When a free-standing (111) slab of polar orthorhombic (Pca21) HfO<sub>2</sub> with 3 cation layers (polar axis ∥ c, H<sub>2</sub>O adsorbed on both sides (4 per side per 45 Å² cell), the positive side losing 1 H⁺ per cell to the negative side) is calculated with r2SCAN+rVV10 (remark: not checked against measurements), the percent change in the distance between cation planes 1 and 2 with respect to the bulk (counting from the positively polarized surface) is 0.1 % and the percent change in the distance between cation planes 2 and 3 with respect to the bulk (counting from the positively polarized surface) is -0.3 %.

When CH<sub>3</sub>CHNCH<sub>3</sub> adsorbate on Si-terminated RhSi(011) with the MnP structure (lattice axes b < a < c) is calculated with detailed balance with unit sticking on r2SCAN+rVV10//rev-vdW-DF2 (remark: the same calculation in rev-vdW-DF2 missed its lab check on binding energies), the log10(k<sub>d</sub>/s⁻¹) for desorption at 200 °C is -0.9, the log10(k<sub>d</sub>/s⁻¹) for desorption at 300 °C is 2.2 and the log10(k<sub>d</sub>/s⁻¹) for desorption at 400 °C is 4.3.

When the reaction Al-O + NH3 → Al-NH2 + H-O of one molecule with one Al-O bond in glassy Zr<sub>2</sub>Al<sub>2</sub>O<sub>7</sub> (one reaction site chosen for a low transition state: 1.85 Å bond, attacked Al 5-fold coordinated by O, leaving O linked to 1 Al and 3 Zr, making angles of 91°, 101° and 110° with the bond) is calculated with r2SCAN+rVV10 (remark: a learned potential made the glass), the zero-point contribution to the precursor-state energy (referenced to the gas-phase molecule and pristine glass) is 0.17 eV.

We ran HSE06 + Boltzmann transport with a constant mean free path on ScRh<sub>6</sub>P<sub>4</sub> (space group P-6, no. 174) (crystal structure from r2SCAN) (remark: the same calculation in r2SCAN missed its lab check; so anisotropic that a polycrystal's value can lie far from the mean) and found that its 295 K Hall concentration (unsigned, from the mean Hall coefficient) is 8.92 ×10²² cm⁻³ and its Hall mobility at 295 K divided by the mean free path in nm is 0.195 cm2/V·s.

When the reaction Ru(tmm)(CO)3 → Ru(tmm)(CO)2* + CO (Ru(tmm)(CO)3 = tricarbonyl(trimethylenemethane)ruthenium) at a full inhibitor layer of acetylacetone (enol) (bound by Hacac + OH* → C5H7O2* + H2O; 3.1 per nm²), less one molecule per cell, on amorphous Ta2O5 with 4.7 OH per nm² (1.27 nm² cell) is calculated with optB88-vdW//r2SCAN+rVV10 (remark: not checked against measurements; one patch of a glass that a learned potential made; the slab has a lower form), the reaction energy before product desorption, relative to the separated reactants is 0.18 eV and the energy of the separated products relative to the separated reactants is 0.42 eV.

When PF<sub>2</sub>(a) → PF(a) + F(a) on the Rh(111) facet is calculated with optB88-vdW//rev-vdW-DF2 (remark: the same calculation in rev-vdW-DF2 missed its lab check), the activation barrier relative to the adsorbed reactant is 0.80 eV.

We ran PBE0-D3(BJ)//ωB97X-D3(BJ) on the gas-phase ion-pair formation e⁻ + SiMe(NCO) → SiMe⁺ + NCO⁻ + e⁻ (remark: not checked against measurements) and found that its thermochemical threshold E<sub>th</sub>(0 K) is 8.44 eV.

When an O vacancy in amorphous In-Ga-Zn oxide (In:Ga:Zn = 1:4:1) (Fermi level at the conduction band minimum, against ½O2) is calculated with DD-PBE0 (remark: a learned potential made the glass; not checked against measurements; some of its traps are shallow in r2SCAN, and may ionise in a larger cell), the site-to-site standard deviation of the formation energy in charge state 0 is 0.38 eV.

We ran ωB97M-V//PBE0-D3(BJ) on the gas-phase reaction Zr(NMe2)2(OH)2 → Zr(NMe2)2(OH) + OH (remark: not checked against measurements) and found that its bond dissociation enthalpy at 298 K is 526.9 kJ/mol, its Gibbs energy change on reaction at 298 K and 1 bar is 486 kJ/mol, its Gibbs energy change on reaction at 500 K and 1 bar is 458 kJ/mol and its Gibbs energy change on reaction at 700 K and 1 bar is 431 kJ/mol.

We ran DD-RSH-CAM on interstitial W in cubic SrTiO3 (space group Pm-3m) (remark: a lower state may be missing; an unsure finite-size correction; this method missed its lab check on levels) and found that its ZPL position for hole capture by a center of charge +5 is 2.38 eV, its relaxation energy for hole capture in charge state +5 is 0.98 eV, its average phonon energy for hole capture in charge state +5 is 67 meV, its Huang–Rhys factor S (lower bound, hole capture, q = +5) is 14.6, its classical hole capture barrier (q = +5) is 0.50 eV and its photoluminescence peak energy for radiative recombination of a valence-band hole with the defect in charge state +5 is 1.40 eV.

When the aqueous conversion of [Hf(HO2)2(OH)2(H2O)2] (distorted pentagonal bipyramidal, singlet, ligand bound by 2 O and 1 OH, protonated at O and coordinated O) to [Hf(HO2)2(OH)2(H2O)] (pentagonal bipyramidal, singlet, ligand bound by 2 O and 2 OH, protonated at coordinated O ×2) (balanced by liquid water; ligand, in any protonation state: peroxide) is calculated with ωB97M-V/SMD//B3LYP-D4 with no outer waters (remark: not checked against measurements), the standard ΔG at 25 °C is -6.2 kJ/mol.

We ran r2SCAN+rVV10 on the reaction C3H9OSi* + H* → C3H10OSi at a full inhibitor layer of (dimethylamino)trimethylsilane (bound by SiMe3(NMe2) + H* → SiC3H9* + C2H7N; 2.8 per nm²) on amorphous SiO<sub>2</sub> with 4.1 OH per 100 Å² of surface (surface cell area 1.45 nm²) (remark: this method missed its lab check on layers' densities and losses; a lower path may exist; an unconfirmed saddle; one patch of a glass that a learned potential made; the slab has a lower form) and found that its ΔE‡ is 1.49 eV.

When a single Ru vacancy on Al-terminated Ru<sub>2</sub>Al<sub>3</sub>(001) (Os<sub>2</sub>Al<sub>3</sub> type) (ideal bulk truncation, energetically most favorable termination) is calculated with r2SCAN meta-GGA (remark: not checked against measurements; uses lower magnetic states in which it wasn't relaxed), the Vineyard attempt frequency ν* is 65 THz and the magnitude of the imaginary frequency at the transition state is 3.3 THz.

We ran r2SCAN+rVV10 on an unsupported 10-cation-layer slab model of the brookite TiO<sub>2</sub> (100) surface (Miller indices referred to a 9.2 × 5.4 × 5.1 Å cell, clean surface) (remark: this method missed its lab check) and found that its percentage change from bulk in the separation of cation layers 1 and 2 (labelled from the surface inwards, mean of upper and lower faces) is -3.4 %, its percentage change from bulk in the separation of cation layers 2 and 3 (labelled from the surface inwards, mean of upper and lower faces) is -0.1 %, its percentage change from bulk in the separation of cation layers 3 and 4 (labelled from the surface inwards, mean of upper and lower faces) is -0.5 %, its percentage change from bulk in the separation of cation layers 4 and 5 (labelled from the surface inwards, mean of upper and lower faces) is -0.1 % and its percentage change from bulk in the separation of cation layers 5 and 6 (labelled from the surface inwards, mean of upper and lower faces) is -0.1 %.

When the reaction Ti(N(CH3)2)4* → Ti(CH3NCH2)(N(CH3)2)3* + H* on Al-terminated γ-TiAl(110) is calculated with optB88-vdW//rev-vdW-DF2 (remark: this method puts whole depositions too far uphill), the reaction energy for separately adsorbed reactants and products is -0.25 eV.

When a Ga atom (with a share of the trapped electrons; neighbours O at 1.84, 1.88 and 1.97 Å; nearest metal Zn at 2.52 Å; 1.47 Å from the defect) at an O vacancy (charge 0; the missing O was bonded to 1 Ga and 2 Zn; nearest metals Ga at 1.5 Å, Zn at 1.7 Å, Zn at 1.9 Å, Ga at 2.7 Å and Ga at 2.7 Å) in amorphous InGaZnO4 (cooled at 270 K/ps) is calculated with HSE06 on r2SCAN geometries (remark: such values missed their lab check; a learned potential made the glass; includes a lasting rearrangement of the glass; the sign means little, as η is near 1), the ⁷¹Ga quadrupole coupling constant (C_Q) is -16.4 MHz and the EFG tensor asymmetry is 0.91.

We ran PBEsol ΔSCF on r2SCAN+rVV10 geometries on a C atom (in a molecule with no bond to the surface; bonded to H and 2 C; one of 5 alike) of intact adsorbed PhSH on a-Al<sub>2</sub>O<sub>3</sub> functionalized with OH at 7.2 groups/nm² (coverage 0.90 × 10¹⁴ cm⁻²) (remark: its lab check passed, but had no case like this; one small patch, and a learned potential made the glass; the surface is metastable, as it has a lower form) and found that its C 1s core-level binding energy (CLBE, from the surface's pre-adsorption vacuum level, aligned to one measured peak) is 290.07 eV.

When Al-doped rutile TiO<sub>2</sub> with 2 Al replacing Ti and 1 O vacancy per 16 formula units (lowest arrangement found, (101) film strained 50% of the way to the lattice of MoO2, space group P1, the ideal rutile cell's axes, single domain at 0 K and fixed strain) is calculated with DFT (PBEsol) (remark: the same calculation in r2SCAN+rVV10 missed its lab check; the rutile cell can't hold a distortion that may lower it; for one orientation of the dopants; the cell is polar, so this may be a frozen ferroelectric's response; undoped rutile TiO2 comes out much too soft), the lowest principal value of the static dielectric constant κ is 66.8, the principal static dielectric constant ε<sub>2</sub> (ε<sub>1</sub> ≤ ε<sub>2</sub> ≤ ε<sub>3</sub>) is 92.4 and the largest principal static dielectric constant is 191.

We ran HSE06 hybrid DFT on the vacancy–fluorine complex (V<sub>Ga</sub>–F<sub>O</sub>) in β-Ga<sub>2</sub>O<sub>3</sub> (charge -1, spin 1/2, on the Ga site with 4 O at a mean 1.84 Å and the O site with 3 Ga at a mean 1.91 Å, about Cs symmetry, nucleus: O with 2 Ga at 1.97 to 1.98 Å, with the most spin) and found that its ¹⁷O principal hyperfine coupling constant (smallest in magnitude) is 86.6 MHz, its ¹⁷O A-tensor eigenvalue of intermediate magnitude is 88.9 MHz, its largest-magnitude principal value of the ¹⁷O hyperfine tensor is -318 MHz and its core contribution to the ¹⁷O Fermi contact term is 116 MHz.

When SiGe (F-43m) with Bi on 6.25% of the Si sites (1.5×10²¹ cm⁻³) (ordered alloy, periodic array of neutral dopants, at the undoped r2SCAN lattice, no spin-orbit coupling) is calculated with r2SCAN meta-GGA (remark: not checked against measurements; the sampled k-points may miss some valleys), the Fermi level relative to the conduction band minimum is 0.339 eV.

We ran LAK + defect scattering theory on a silicon-on-rhodium antisite (Si<sub>Rh</sub>) in Rh<sub>2</sub>Si (space group Pnma, no. 62) (4c rhodium site, first neighbor a silicon atom 2.39 Å away) (remark: not checked against measurements) and found that its direction-averaged residual resistivity per atomic percent in the dilute limit is 64.9 μΩ cm per at.%.

When the aqueous equilibrium [AgI2]⁻ + I⁻ ⇌ [AgI3]²⁻ is calculated with LC-ωPBE-D3(BJ)/SMD//B3LYP-D4 with no outer waters (remark: the same calculation in ωB97M-V/SMD missed its lab check; the method's mean absolute error on like measurements is 8.8 log units), the log stability constant (log₁₀ K) at 25 °C is 1.3.

When Si3Ge (P-4m2) with Al on 1.56% of the Ge sites (1.9×10²⁰ cm⁻³) (ordered alloy, periodic array of neutral dopants, at the undoped r2SCAN lattice) is calculated with r2SCAN meta-GGA (remark: not checked against measurements), the mean stress-free linear lattice strain is 0.020 %, the (c − c₀)/c₀ expected on cell optimisation is 0.037 %, the stress-free strain perpendicular to c is 0.011 %, the linear lattice strain per unit dopant concentration is 1.05 Å³ and the computed band gap change due to dopant-induced lattice strain alone is 0.000 eV.

We ran RPBE on r2SCAN+rVV10 geometries on Rh adatom on freestanding 1H-MoS<sub>2</sub> (monolayer, ε = 2% biaxial tension) with one S vacancy on each side, nearest to each other (remark: the same calculation in r2SCAN+rVV10 missed its lab check) and found that its binding strength at the deepest site, measured from the isolated atom (positive if bound) is 4.01 eV, its relative energy of the permeation transition state (reference: isolated atom) is -2.19 eV, its energy relative to an adatom on the pristine sheet at its deepest site is -1.55 eV and its energy difference between the penetration transition state and an adatom on the pristine sheet, positive if the transition state is higher is 0.27 eV.